Computed values

[r2SCAN meta-GGA] interstitial O in a non-crystalline In-Ga-Zn mixed oxide (In:Ga:Zn = 4:1:1 by moles of metal), site geometry at q = 0: peroxide, O(1)–In 2.16, 2.18 Å, O(2)–Zn 2.07 Å, O(2)–In 2.32, 2.40 Å (remark: a learned potential made the glass; not checked against measurements, and a related check on crystals missed; the RPA puts such levels lower in energy; one site in one model): (0/2-) CTL below the CBM = 0.79 eV
[HISS] O_i in a melt-quenched a-InGaZnO₄ model, dT/dt = -270 K/ps during the quench, at a site where it rests at charge 0 as a peroxide ion, with O bonded to Zn at 2.00 Å, In at 2.07 Å, Ga at 2.30 Å, and O bonded to Ga at 1.95 Å, In at 2.31 Å, In at 2.56 Å (remark: a learned potential made the glass; not checked against measurements, and a related check on crystals missed; one site in one model; includes a lasting rearrangement of the glass): (0/2-) CTL below the CBM = 1.30 eV, (0/2-) CTL above the VBM = 2.21 eV
[HISS] O_i in a-Ga-Zn-O (Ga:Zn = 2:1), at a site where it relaxes in charge state 0 to a peroxide ion, with O–Ga bonds of 2.06 and 2.22 Å on one O and 1.95 and 2.08 Å on the other (remark: a learned potential made the glass; not checked against measurements, and a related check on crystals missed; one site in one model): (0/2-) CTL below the CBM = 1.87 eV, (0/2-) CTL above the VBM = 1.92 eV
[r2SCAN meta-GGA] interstitial O in a non-crystalline In-Ga-Zn mixed oxide (In:Ga:Zn = 2:1:2 by moles of metal), at a site where it rests at charge 0 as a peroxide ion, with O bonded to Ga at 2.12 Å, In at 2.23 Å, and O bonded to Ga at 1.94 Å, Zn at 1.97 Å (remark: a learned potential made the glass; not checked against measurements, and a related check on crystals missed; a single hole may be bound too weakly; one site in one model): (0/1-) CTL below the CBM = 0.41 eV, (1-/2-) CTL below the CBM = 0.71 eV, (0/1-) CTL above the VBM = 0.84 eV, (1-/2-) CTL above the VBM = 0.54 eV